Relaxed structures from a DFT study of interstitial H near the interface of amorphous SiO2 on monolayer MoS2

They can include metastable forms and reference structures, such as a clean host or a free molecule. Learned potentials proposed many of the starting structures, and made any amorphous part.

A periodic cell (H9Mo16O86S32Si41, charge +1), relaxed in r2SCAN+rVV10:
184
Lattice="12.6898 0 0 0 10.9897 0 0 0 22.2049" pbc="T T T"
S 2.173 2.715 1.616
S 5.336 2.703 1.606
S 8.512 2.7 1.59
S 11.69 2.708 1.588
S 6.927 5.446 1.592
S 0.594 5.462 1.603
S 3.752 5.45 1.61
S 10.106 5.452 1.591
S 2.184 8.2 1.64
S 5.339 8.2 1.602
S 8.517 8.207 1.59
S 11.689 8.199 1.596
S 0.586 10.948 1.599
S 6.919 10.949 1.595
S 10.099 10.944 1.587
S 3.752 10.957 1.607
Mo 10.099 1.787 3.145
Mo 8.519 4.531 3.145
Mo 11.689 4.546 3.145
Mo 6.94 7.281 3.143
Mo 10.098 7.285 3.147
Mo 8.509 10.03 3.147
Mo 0.581 1.789 3.153
Mo 3.758 1.792 3.171
Mo 6.929 1.789 3.155
Mo 2.169 4.545 3.176
Mo 5.342 4.535 3.161
Mo 0.581 7.288 3.166
Mo 3.764 7.276 3.17
Mo 2.171 10.043 3.17
Mo 5.339 10.037 3.159
Mo 11.685 10.033 3.151
S 2.154 2.705 4.732
S 5.351 2.706 4.721
S 8.52 2.703 4.708
S 11.687 2.721 4.681
S 3.764 5.45 4.728
S 0.57 5.46 4.725
S 6.939 5.451 4.705
S 10.094 5.452 4.699
S 2.173 8.205 4.725
S 5.362 8.19 4.696
S 8.513 8.198 4.707
S 11.677 8.206 4.71
S 6.928 10.949 4.712
S 10.086 10.943 4.69
S 0.574 10.951 4.717
S 3.757 10.955 4.72
H 4.845 8.784 6.897
H 1.125 2.654 6.953
H 11.846 6.667 7.111
O 11.136 1.256 7.194
O 4.664 9.585 7.4
H 10.849 0.398 7.538
O 11.049 3.926 7.647
H 10.349 8.433 7.642
O 11.086 6.617 7.703
O 9.832 9.247 7.753
O 0.716 2.633 7.851
O 7.29 9.853 7.971
Si 11.631 2.5 8.051
Si 5.762 10.1 8.46
Si 10.904 5.267 8.595
O 5.426 0.676 8.7
Si 8.528 9.11 8.711
O 3.21 2.131 8.811
O 8.183 7.569 9.052
O 9.417 5.28 9.202
Si 1.701 2.288 9.274
O 5.601 3.177 9.397
Si 4.699 1.858 9.491
O 6.704 5.46 9.453
O 11.556 2.276 9.638
O 1.017 0.899 9.748
O 12.093 5.142 9.68
Si 8.139 6.132 9.76
O 5.666 9.313 9.867
O 8.808 9.851 10.117
O 4.139 5.158 10.22
O 1.38 3.492 10.276
Si 5.631 4.551 10.252
O 1.744 6.08 10.387
O 11.272 10.764 10.388
Si 12.241 1.051 10.483
Si 0.663 4.918 10.661
O 3.779 7.683 10.659
Si 3.23 6.228 11.011
Si 4.633 8.969 11.046
Si 9.769 10.719 11.044
O 9.224 1.266 11.107
O 4.48 1.604 11.07
O 3.581 10.184 11.249
O 8.222 6.1 11.375
O 5.962 4.391 11.834
O 12.551 1.489 11.997
O 10.664 5.994 11.955
Si 3.854 0.539 12.116
O 9.24 3.687 12.153
O 0.27 5.002 12.237
Si 9.246 5.311 12.341
O 7.067 2.164 12.358
Si 8.691 2.173 12.351
O 5.521 8.755 12.386
O 0.839 10.095 12.489
O 9.819 10.12 12.548
O 2.461 1.17 12.633
O 3.207 5.987 12.619
O 12.641 7.621 12.712
Si 0.948 0.676 12.897
Si 11.982 6.154 12.879
Si 6.152 3.322 13.03
O 4.877 0.12 13.298
Si 0.793 8.785 13.443
O 7.391 10.343 13.506
Si 5.866 9.841 13.55
O 9.142 1.364 13.7
O 4.748 2.807 13.664
O 2.316 8.251 13.664
Si 8.936 10.731 13.787
O 8.97 5.626 13.888
Si 2.873 6.76 14.008
O 6.98 3.918 14.296
O 0.548 0.889 14.43
O 11.504 6.02 14.42
O 1.683 6.03 14.859
O 4.234 6.855 14.889
O 0.149 9.289 14.855
O 5.602 9.143 14.968
Si 9.999 6.076 15.05
Si 4.153 2.871 15.183
O 2.908 3.867 15.177
O 9.441 10.127 15.175
O 9.421 7.515 15.499
Si 0.372 10.735 15.572
O 3.656 1.42 15.686
Si 4.896 7.981 15.846
Si 6.865 3.693 15.903
Si 1.89 4.841 15.955
O 5.288 3.448 16.194
O 10.02 5.036 16.282
Si 9.327 8.935 16.26
O 7.697 2.371 16.368
O 0.598 3.961 16.429
O 1.74 10.708 16.42
O 11.854 0.224 16.481
O 3.735 8.683 16.728
O 7.464 4.937 16.759
Si 2.773 0.857 16.922
O 6.016 7.41 16.886
O 7.934 9.161 17.081
O 10.599 8.949 17.235
O 2.535 5.468 17.308
Si 8.938 4.937 17.486
O 9.697 1.135 17.556
O 1.977 2.063 17.637
Si 11.252 0.853 17.837
Si 8.454 2.121 17.796
Si 0.704 3.067 17.809
Si 6.754 8.425 17.943
O 3.746 0.106 17.965
Si 3.934 9.492 18.124
O 12.066 2.221 18.164
O 9.046 3.551 18.307
O 9.241 6.175 18.452
O 5.524 9.342 18.527
H 6.857 0.834 18.738
O 0.064 8.539 18.678
Si 11.237 9.114 18.71
O 7.432 1.58 18.924
Si 2.203 5.279 18.904
O 1.074 4.098 19.002
O 11.344 10.719 19.013
O 2.793 8.938 19.124
O 7.495 7.84 19.254
H 4.062 4.158 19.451
O 1.63 6.63 19.542
Si 8.973 7.252 19.63
Si 1.39 8.226 19.573
O 3.547 4.919 19.729
O 10.195 8.329 19.691
O 0.978 8.761 21.038
O 8.92 6.582 21.097
H 8.153 6.046 21.317
H 1.62 8.672 21.752

A periodic cell (H9Mo16O86S32Si41, charge -1), relaxed in r2SCAN+rVV10:
184
Lattice="12.6898 0 0 0 10.9897 0 0 0 22.2049" pbc="T T T"
S 5.57 2.736 1.416
S 7.189 5.53 1.422
S 0.811 0.045 1.495
S 3.971 0.024 1.479
S 7.144 0.007 1.465
S 10.331 0.025 1.473
S 2.396 2.81 1.508
S 8.753 2.769 1.457
S 11.926 2.785 1.48
S 0.833 5.532 1.521
S 3.948 5.535 1.508
S 10.351 5.53 1.479
S 5.542 8.248 1.505
S 8.743 8.28 1.474
S 11.911 8.274 1.498
S 2.409 8.259 1.552
Mo 5.599 4.588 2.897
Mo 3.998 1.867 3.021
Mo 7.153 1.853 3.001
Mo 10.329 1.861 3.025
Mo 8.746 4.607 3.008
Mo 11.909 4.615 3.042
Mo 7.167 7.334 3.016
Mo 10.321 7.363 3.037
Mo 5.557 10.103 3.036
Mo 8.734 10.1 3.026
Mo 11.909 10.11 3.044
Mo 0.809 1.875 3.051
Mo 2.405 4.641 3.12
Mo 3.959 7.321 3.119
Mo 0.79 7.365 3.075
Mo 2.391 10.125 3.055
S 5.574 2.825 4.544
S 7.113 5.492 4.545
S 0.799 0.046 4.61
S 7.146 0.04 4.58
S 10.306 0.028 4.575
S 3.988 0.056 4.591
S 2.412 2.76 4.613
S 8.731 2.775 4.564
S 11.904 2.787 4.585
S 0.769 5.533 4.632
S 10.306 5.527 4.587
S 2.371 8.304 4.63
S 5.599 8.264 4.589
S 8.724 8.267 4.585
S 11.887 8.288 4.614
S 3.819 5.615 4.877
H 2.857 6.172 5.748
H 5.019 8.953 6.631
H 10.987 6.399 6.752
O 11.125 1.312 7.142
O 4.683 9.496 7.359
H 10.83 0.46 7.48
O 10.952 3.903 7.684
O 10.991 6.563 7.708
H 10.315 8.361 7.748
O 9.772 9.164 7.824
O 0.631 2.688 7.914
Si 11.689 2.512 8.045
O 7.254 9.86 8.055
Si 5.696 10.071 8.461
Si 10.81 5.221 8.619
O 5.31 0.632 8.733
Si 8.469 9.062 8.774
O 3.115 2.13 8.877
O 8.069 7.531 9.113
Si 1.555 2.319 9.204
O 9.332 5.232 9.289
Si 4.578 1.818 9.522
O 5.521 3.12 9.46
O 6.61 5.412 9.507
O 11.406 2.219 9.641
O 11.985 5.168 9.734
O 0.947 0.905 9.793
Si 8.048 6.086 9.805
O 5.543 9.277 9.864
O 8.762 9.769 10.202
O 1.304 3.474 10.338
Si 5.54 4.496 10.296
O 4.048 5.103 10.284
O 1.652 6.066 10.443
Si 12.161 1.053 10.478
O 11.22 10.726 10.451
Si 0.572 4.882 10.674
O 3.713 7.625 10.736
O 4.418 1.54 11.114
Si 3.135 6.176 11.062
Si 4.554 8.931 11.069
Si 9.725 10.674 11.091
O 9.135 1.207 11.162
O 3.486 10.124 11.313
O 8.113 6.064 11.43
O 5.878 4.348 11.885
O 12.454 1.464 12.022
O 10.562 5.987 11.996
Si 3.766 0.494 12.15
O 9.159 3.653 12.197
O 0.177 4.982 12.265
O 6.995 2.121 12.413
Si 8.62 2.134 12.389
Si 9.154 5.28 12.373
O 5.479 8.738 12.393
O 0.765 10.066 12.527
O 9.775 10.092 12.611
O 2.385 1.13 12.691
O 3.105 5.936 12.678
O 12.552 7.601 12.749
Si 0.856 0.658 12.905
Si 11.896 6.129 12.893
Si 6.076 3.279 13.073
O 4.794 0.079 13.341
Si 0.709 8.761 13.477
O 7.328 10.331 13.533
Si 5.807 9.816 13.563
O 4.675 2.771 13.722
O 2.225 8.21 13.72
O 9.075 1.343 13.751
Si 8.874 10.709 13.825
O 8.889 5.59 13.927
Si 2.792 6.724 14.058
O 6.91 3.875 14.34
O 0.458 0.867 14.447
O 11.433 5.992 14.444
O 4.175 6.824 14.913
O 0.063 9.268 14.891
O 1.633 6.007 14.962
O 5.569 9.096 14.98
Si 9.931 6.043 15.072
Si 4.088 2.838 15.241
O 9.354 10.103 15.224
O 2.838 3.828 15.251
O 9.358 7.483 15.53
Si 0.298 10.72 15.591
O 3.603 1.388 15.754
Si 6.797 3.662 15.946
Si 4.848 7.949 15.861
Si 1.844 4.812 16.046
O 5.223 3.425 16.242
O 9.96 4.996 16.3
Si 9.261 8.9 16.297
O 7.62 2.34 16.429
O 1.673 10.679 16.432
O 11.797 0.218 16.523
O 0.541 3.947 16.519
O 3.686 8.665 16.731
O 7.407 4.911 16.785
O 5.954 7.374 16.914
Si 2.7 0.816 16.969
O 7.877 9.11 17.134
O 10.545 8.929 17.255
O 2.503 5.415 17.405
Si 8.882 4.916 17.507
O 9.636 1.12 17.597
O 1.891 2.008 17.687
Si 11.188 0.831 17.881
Si 8.393 2.104 17.85
Si 0.643 3.032 17.886
O 3.658 0.051 18.017
Si 6.689 8.376 17.986
Si 3.867 9.438 18.149
O 11.994 2.198 18.228
O 8.997 3.538 18.338
O 9.189 6.18 18.433
O 5.454 9.292 18.559
O 12.685 8.512 18.705
Si 11.168 9.085 18.738
H 6.726 0.905 18.805
O 7.401 1.56 18.997
Si 2.14 5.237 18.994
O 11.275 10.688 19.047
O 1.019 4.047 19.088
O 2.733 8.84 19.124
O 7.418 7.785 19.3
O 1.5 6.581 19.597
Si 1.314 8.186 19.612
O 3.516 4.851 19.742
Si 8.907 7.206 19.657
O 10.117 8.303 19.703
H 3.552 4.885 20.703
O 8.912 6.475 21.077
O 0.933 8.771 21.056
H 8.118 6.119 21.493
H 1.548 8.653 21.796

A periodic cell (H9Mo16O86S32Si41, net moment 1 μB), relaxed in r2SCAN+rVV10:
184
Lattice="12.6898 0 0 0 10.9897 0 0 0 22.2049" pbc="T T T"
S 0.813 0.022 1.526
S 3.992 0.002 1.509
S 7.16 0.022 1.509
S 10.325 0.037 1.509
S 2.424 2.732 1.493
S 5.588 2.755 1.515
S 8.757 2.773 1.516
S 11.93 2.777 1.513
S 4.022 5.503 1.52
S 7.175 5.504 1.52
S 10.351 5.521 1.525
S 5.584 8.253 1.513
S 8.752 8.277 1.516
S 11.877 8.303 1.496
S 0.866 5.548 1.601
S 2.422 8.253 1.561
Mo 3.999 1.826 3.068
Mo 7.172 1.849 3.071
Mo 0.831 1.854 3.073
Mo 10.338 1.859 3.073
Mo 2.505 4.5 3.087
Mo 5.598 4.583 3.078
Mo 8.761 4.6 3.077
Mo 11.904 4.587 3.08
Mo 4.026 7.323 3.084
Mo 7.176 7.347 3.065
Mo 10.333 7.368 3.078
Mo 0.735 7.473 3.098
Mo 2.411 10.103 3.084
Mo 5.581 10.088 3.069
Mo 8.741 10.102 3.068
Mo 11.893 10.11 3.079
S 0.872 5.534 4.513
S 0.811 0.028 4.633
S 4.001 0.015 4.628
S 7.159 0.021 4.63
S 10.307 0.032 4.619
S 5.588 2.747 4.63
S 8.753 2.767 4.633
S 11.93 2.768 4.62
S 4.039 5.501 4.646
S 7.179 5.514 4.629
S 10.334 5.526 4.63
S 2.423 8.274 4.637
S 5.6 8.253 4.618
S 8.738 8.272 4.63
S 2.431 2.709 4.657
S 11.862 8.319 4.68
H 0.821 5.46 5.866
H 10.758 6.459 6.816
H 4.946 8.815 6.805
O 11.202 1.299 7.15
O 4.672 9.558 7.354
H 10.746 0.529 7.508
O 10.951 3.913 7.686
O 11.033 6.567 7.739
H 10.376 8.463 7.834
O 9.75 9.204 7.812
O 0.636 2.734 7.93
Si 11.696 2.528 8.063
O 7.244 9.867 8.058
Si 5.691 10.093 8.482
Si 10.807 5.221 8.645
O 5.306 0.651 8.741
Si 8.46 9.074 8.786
O 3.107 2.142 8.884
O 8.081 7.532 9.098
Si 1.552 2.334 9.225
O 9.315 5.226 9.276
Si 4.572 1.838 9.534
O 5.511 3.14 9.452
O 6.601 5.432 9.5
O 11.391 2.23 9.647
O 0.928 0.918 9.785
O 11.981 5.162 9.751
Si 8.042 6.093 9.807
O 5.544 9.277 9.868
O 8.754 9.766 10.216
Si 5.529 4.516 10.293
O 4.04 5.129 10.269
O 1.299 3.478 10.366
O 1.64 6.072 10.446
O 11.203 10.736 10.45
Si 12.147 1.06 10.484
Si 0.567 4.887 10.702
O 3.687 7.649 10.719
O 4.414 1.565 11.123
Si 3.127 6.195 11.057
Si 4.539 8.944 11.07
Si 9.712 10.681 11.104
O 9.116 1.211 11.166
O 3.485 10.151 11.297
O 8.111 6.071 11.427
O 5.863 4.364 11.881
O 12.442 1.474 12.024
O 10.554 5.986 12.007
Si 3.758 0.511 12.154
O 9.146 3.658 12.198
O 0.17 4.994 12.288
O 6.978 2.136 12.416
Si 8.602 2.141 12.394
Si 9.144 5.283 12.38
O 5.455 8.742 12.398
O 0.748 10.078 12.526
O 9.767 10.101 12.622
O 2.372 1.142 12.685
O 3.112 5.956 12.67
O 12.533 7.612 12.758
Si 0.845 0.669 12.908
Si 11.882 6.14 12.914
Si 6.056 3.294 13.071
O 4.781 0.087 13.344
Si 0.696 8.773 13.477
O 7.313 10.331 13.53
Si 5.791 9.821 13.567
O 4.655 2.781 13.715
O 2.216 8.227 13.707
O 9.056 1.349 13.756
Si 8.857 10.715 13.832
O 8.87 5.593 13.932
Si 2.776 6.739 14.048
O 6.878 3.897 14.342
O 0.453 0.877 14.452
O 11.408 6.006 14.462
O 1.596 6.015 14.919
O 4.142 6.837 14.929
O 0.058 9.278 14.895
O 5.553 9.102 14.984
Si 9.903 6.052 15.082
Si 4.059 2.846 15.228
O 2.819 3.848 15.236
O 9.332 10.111 15.233
O 9.32 7.489 15.538
Si 0.271 10.732 15.593
O 3.557 1.399 15.734
Si 6.769 3.67 15.944
Si 4.819 7.967 15.867
Si 1.801 4.824 16.007
O 5.195 3.416 16.246
O 9.925 5.011 16.317
Si 9.237 8.907 16.302
O 7.608 2.353 16.416
O 11.744 0.219 16.499
O 0.505 3.945 16.479
O 1.623 10.707 16.472
O 3.663 8.698 16.734
O 7.366 4.916 16.8
O 5.92 7.392 16.93
Si 2.671 0.843 16.968
O 7.855 9.127 17.144
O 10.522 8.919 17.263
O 2.44 5.445 17.368
Si 8.843 4.922 17.519
O 9.6 1.116 17.617
O 1.89 2.055 17.693
Si 8.361 2.109 17.845
Si 11.159 0.831 17.868
Si 0.609 3.049 17.856
O 3.643 0.091 18.013
Si 6.661 8.399 17.99
Si 3.849 9.477 18.147
O 11.974 2.197 18.203
O 8.954 3.541 18.35
O 9.146 6.171 18.468
O 5.435 9.328 18.562
O 12.662 8.501 18.73
Si 11.149 9.086 18.741
H 6.775 0.818 18.799
O 7.336 1.577 18.975
Si 2.105 5.25 18.962
O 11.265 10.691 19.037
O 0.966 4.078 19.055
O 2.712 8.893 19.131
O 7.39 7.809 19.308
H 3.93 4.087 19.544
O 1.541 6.604 19.603
Si 1.311 8.201 19.613
Si 8.877 7.229 19.665
O 10.094 8.315 19.718
O 3.444 4.877 19.79
O 8.857 6.535 21.116
O 0.933 8.769 21.072
H 8.073 6.054 21.399
H 1.595 8.696 21.773

A periodic cell (H9Mo16O86S32Si41, charge +1), relaxed in HSE06+D3(BJ):
184
Lattice="12.6898 0 0 0 10.9897 0 0 0 22.2049" pbc="T T T"
S 8.391 2.731 1.634
S 11.571 2.739 1.63
S 0.478 5.492 1.645
S 6.808 5.475 1.637
S 9.986 5.483 1.634
S 5.221 8.231 1.646
S 8.398 8.237 1.631
S 11.571 8.232 1.635
S 0.468 10.98 1.64
S 6.801 10.981 1.639
S 9.98 10.976 1.629
S 3.635 0.001 1.652
S 2.057 2.746 1.663
S 5.217 2.734 1.654
S 3.634 5.479 1.656
S 2.067 8.231 1.681
Mo 0.461 1.82 3.176
Mo 3.639 1.822 3.201
Mo 6.811 1.82 3.182
Mo 9.98 1.819 3.167
Mo 2.05 4.577 3.202
Mo 5.224 4.565 3.188
Mo 8.4 4.562 3.171
Mo 11.57 4.578 3.166
Mo 0.462 7.32 3.185
Mo 3.644 7.306 3.193
Mo 6.822 7.311 3.166
Mo 9.98 7.317 3.168
Mo 2.053 10.074 3.191
Mo 5.221 10.068 3.184
Mo 8.391 10.061 3.17
Mo 11.566 10.065 3.171
S 2.032 2.735 4.737
S 5.234 2.737 4.729
S 8.403 2.734 4.713
S 11.566 2.755 4.678
S 0.449 5.493 4.725
S 3.645 5.481 4.734
S 6.822 5.483 4.711
S 9.977 5.485 4.701
S 2.052 8.236 4.725
S 5.244 8.218 4.695
S 8.397 8.229 4.707
S 11.559 8.238 4.707
S 0.456 10.98 4.717
S 3.638 10.983 4.726
S 6.812 10.979 4.715
S 9.969 10.975 4.693
H 4.853 8.845 6.832
H 1.148 2.661 6.914
H 11.895 6.655 7.076
O 11.15 1.276 7.167
O 4.668 9.618 7.373
H 10.881 0.418 7.513
O 11.082 3.938 7.636
H 10.339 8.386 7.619
O 11.141 6.619 7.669
O 9.823 9.199 7.712
O 0.741 2.633 7.812
O 7.293 9.842 7.943
Si 11.661 2.509 8.024
Si 5.77 10.112 8.43
Si 10.945 5.284 8.572
O 5.454 0.689 8.683
Si 8.532 9.106 8.685
O 3.234 2.139 8.787
O 8.182 7.581 9.078
Si 1.723 2.293 9.233
O 9.461 5.315 9.176
O 5.62 3.178 9.398
Si 4.717 1.861 9.475
O 6.756 5.435 9.451
O 11.591 2.273 9.607
O 1.043 0.904 9.706
O 12.132 5.164 9.655
Si 8.175 6.133 9.758
O 5.663 9.321 9.829
O 8.834 9.89 10.06
O 1.4 3.496 10.232
O 4.193 5.175 10.217
Si 5.671 4.547 10.253
O 1.794 6.073 10.362
O 11.295 10.776 10.369
Si 12.275 1.052 10.451
Si 0.7 4.925 10.629
O 3.812 7.686 10.671
O 4.489 1.595 11.047
Si 3.269 6.228 11.005
Si 4.665 8.976 11.03
Si 9.788 10.734 11.01
O 9.251 1.279 11.09
O 3.606 10.178 11.249
O 8.266 6.084 11.37
O 5.994 4.387 11.834
O 10.701 5.993 11.942
O 12.598 1.481 11.961
Si 3.88 0.535 12.102
O 9.295 3.686 12.157
O 0.307 5.012 12.203
Si 8.738 2.177 12.345
Si 9.292 5.307 12.338
O 5.584 8.782 12.348
O 7.119 2.183 12.371
O 0.878 10.086 12.478
O 9.82 10.113 12.502
O 2.492 1.158 12.635
O 3.228 5.977 12.606
O 12.663 7.625 12.699
Si 0.977 0.668 12.877
Si 12.02 6.153 12.856
Si 6.201 3.336 13.04
O 4.913 0.128 13.274
Si 0.824 8.779 13.431
Si 5.901 9.853 13.527
O 7.421 10.358 13.517
O 9.197 1.355 13.678
O 4.809 2.815 13.682
O 2.333 8.226 13.658
Si 8.973 10.726 13.76
O 9.025 5.627 13.882
Si 2.902 6.744 13.997
O 7.027 3.944 14.299
O 0.549 0.887 14.397
O 11.554 6.007 14.397
O 0.19 9.291 14.84
O 1.736 6.003 14.864
O 4.271 6.851 14.858
O 5.612 9.145 14.931
Si 10.058 6.077 15.037
O 9.499 10.115 15.135
Si 4.225 2.878 15.202
O 2.969 3.854 15.2
O 9.492 7.518 15.48
Si 0.425 10.737 15.545
O 3.755 1.429 15.717
Si 4.931 7.976 15.81
Si 6.927 3.711 15.903
Si 1.945 4.826 15.965
O 5.355 3.472 16.203
Si 9.376 8.937 16.231
O 10.083 5.054 16.279
O 1.82 10.716 16.34
O 7.754 2.385 16.354
O 0.66 3.941 16.439
O 11.94 0.212 16.496
O 3.775 8.659 16.707
O 7.537 4.942 16.764
O 6.063 7.408 16.834
Si 2.836 0.842 16.909
O 7.971 9.158 17.029
O 10.627 8.96 17.228
O 2.578 5.46 17.316
O 9.766 1.14 17.513
Si 9.01 4.934 17.486
O 2.022 2.027 17.633
Si 11.31 0.849 17.83
Si 8.523 2.119 17.768
Si 0.766 3.044 17.814
Si 6.799 8.417 17.892
O 3.774 0.068 17.962
Si 3.973 9.456 18.106
O 12.124 2.21 18.17
O 9.121 3.54 18.286
O 9.313 6.144 18.481
O 5.565 9.313 18.494
H 6.932 0.831 18.712
O 0.099 8.551 18.672
Si 11.271 9.117 18.698
O 7.515 1.567 18.899
Si 2.242 5.274 18.907
O 1.147 4.066 19.008
O 11.37 10.719 19.008
O 2.835 8.892 19.1
O 7.55 7.829 19.192
H 4.125 4.21 19.472
O 1.627 6.614 19.528
Si 9.015 7.253 19.618
Si 1.422 8.212 19.56
O 3.589 4.955 19.741
O 10.236 8.327 19.677
O 1.032 8.752 21.026
O 8.921 6.629 21.099
H 8.145 6.11 21.313
H 1.639 8.603 21.755

A periodic cell (H9Mo16O86S32Si41, net moment 1 μB), relaxed in HSE06+D3(BJ):
184
Lattice="12.6898 0 0 0 10.9897 0 0 0 22.2049" pbc="T T T"
S 10.387 0.036 1.534
S 7.204 0.057 1.539
S 8.794 2.797 1.532
S 11.975 2.768 1.51
S 7.197 5.543 1.544
S 10.361 5.565 1.517
S 5.621 8.299 1.55
S 8.805 8.304 1.543
S 0.871 0.059 1.562
S 4.032 0.066 1.555
S 2.452 2.826 1.578
S 5.62 2.807 1.55
S 4.025 5.545 1.574
S 0.88 5.561 1.607
S 2.451 8.296 1.604
S 11.982 8.289 1.579
Mo 11.925 4.608 3.005
Mo 0.872 1.89 3.097
Mo 4.043 1.896 3.095
Mo 7.213 1.887 3.078
Mo 10.382 1.874 3.063
Mo 2.47 4.641 3.146
Mo 5.63 4.633 3.094
Mo 8.793 4.632 3.068
Mo 0.873 7.393 3.149
Mo 4.052 7.38 3.104
Mo 7.221 7.38 3.073
Mo 10.383 7.389 3.088
Mo 2.457 10.148 3.107
Mo 5.625 10.138 3.084
Mo 8.791 10.126 3.073
Mo 11.969 10.129 3.094
S 0.859 0.066 4.64
S 4.05 0.075 4.627
S 7.214 0.06 4.617
S 10.364 0.051 4.6
S 2.456 2.785 4.648
S 5.639 2.8 4.63
S 8.806 2.798 4.605
S 11.959 2.82 4.583
S 10.391 5.54 4.591
S 4.078 5.554 4.648
S 7.227 5.551 4.616
S 2.477 8.328 4.647
S 5.65 8.297 4.608
S 8.791 8.3 4.615
S 11.946 8.314 4.646
S 0.981 5.618 4.814
H 1.839 6.111 5.772
H 4.956 8.834 6.747
H 10.923 6.387 6.758
O 11.113 1.347 7.121
O 4.633 9.528 7.327
H 10.767 0.529 7.484
O 10.922 3.929 7.691
O 10.987 6.572 7.704
H 10.249 8.326 7.775
O 9.682 9.112 7.789
O 0.599 2.717 7.906
Si 11.661 2.54 8.047
O 7.189 9.844 8.037
Si 5.639 10.087 8.453
Si 10.787 5.243 8.632
O 5.253 0.647 8.694
Si 8.402 9.056 8.772
O 3.069 2.144 8.868
Si 1.513 2.333 9.2
O 7.998 7.538 9.152
O 9.305 5.268 9.279
Si 4.528 1.819 9.514
O 5.477 3.113 9.463
O 6.595 5.384 9.514
O 11.37 2.222 9.627
O 11.962 5.189 9.735
O 0.899 0.916 9.764
Si 8.013 6.085 9.827
O 5.48 9.295 9.845
O 8.722 9.804 10.164
O 1.257 3.481 10.332
Si 5.511 4.486 10.305
O 4.031 5.11 10.278
O 1.636 6.062 10.433
O 11.172 10.741 10.443
Si 12.124 1.057 10.467
Si 0.545 4.895 10.678
O 3.696 7.62 10.73
O 4.368 1.512 11.094
Si 3.116 6.175 11.058
Si 4.519 8.932 11.066
Si 9.676 10.688 11.078
O 9.091 1.218 11.163
O 3.44 10.106 11.322
O 8.084 6.042 11.445
O 5.835 4.336 11.891
O 12.431 1.459 12.005
O 10.526 5.975 12.009
Si 3.723 0.48 12.145
O 9.139 3.646 12.22
O 0.149 5.001 12.261
O 6.973 2.136 12.445
Si 8.593 2.132 12.403
Si 9.127 5.268 12.393
O 5.47 8.754 12.368
O 0.724 10.06 12.529
O 9.709 10.081 12.584
O 2.347 1.116 12.688
O 3.081 5.936 12.668
O 12.486 7.609 12.761
Si 0.818 0.651 12.899
Si 11.857 6.13 12.902
Si 6.048 3.289 13.092
O 4.758 0.077 13.326
Si 0.664 8.757 13.477
Si 5.77 9.819 13.554
O 7.288 10.333 13.559
O 9.056 1.325 13.749
O 4.657 2.769 13.743
O 2.169 8.188 13.71
Si 8.839 10.696 13.817
O 8.864 5.581 13.944
Si 2.746 6.71 14.046
O 0.408 0.867 14.434
O 6.864 3.908 14.357
O 11.401 5.975 14.451
O 1.589 5.973 14.93
O 4.116 6.822 14.912
O 0.04 9.271 14.894
O 5.503 9.091 14.957
Si 9.906 6.035 15.085
O 9.34 10.082 15.203
Si 4.071 2.837 15.255
O 2.817 3.815 15.261
O 9.34 7.474 15.539
Si 0.268 10.724 15.58
O 3.596 1.39 15.777
Si 4.795 7.95 15.844
Si 6.769 3.675 15.956
Si 1.797 4.792 16.021
O 5.199 3.428 16.265
O 9.929 5.008 16.328
Si 9.236 8.895 16.286
O 7.601 2.353 16.417
O 1.644 10.7 16.413
O 11.771 0.203 16.524
O 0.508 3.912 16.499
O 3.646 8.663 16.729
O 7.377 4.909 16.816
O 5.91 7.379 16.889
Si 2.675 0.815 16.969
O 7.84 9.11 17.104
O 10.501 8.919 17.27
O 2.431 5.417 17.379
Si 8.853 4.905 17.53
O 9.608 1.113 17.585
O 1.876 2.007 17.701
Si 8.367 2.095 17.832
Si 11.158 0.819 17.872
Si 0.613 3.015 17.871
O 3.615 0.043 18.024
Si 6.651 8.379 17.95
Si 3.833 9.433 18.142
O 11.973 2.178 18.223
O 8.963 3.519 18.346
O 9.159 6.131 18.505
O 5.423 9.292 18.54
Si 11.126 9.081 18.748
H 6.787 0.799 18.782
O 12.641 8.506 18.758
O 7.357 1.546 18.964
Si 2.093 5.233 18.968
O 11.233 10.684 19.045
O 0.985 4.037 19.07
O 2.701 8.84 19.123
O 7.385 7.785 19.259
H 3.957 4.14 19.547
O 1.489 6.576 19.589
Si 1.294 8.175 19.618
Si 8.861 7.218 19.663
O 10.073 8.304 19.716
O 3.436 4.9 19.803
O 8.806 6.567 21.128
O 0.962 8.73 21.091
H 8.024 6.088 21.409
H 1.634 8.637 21.773
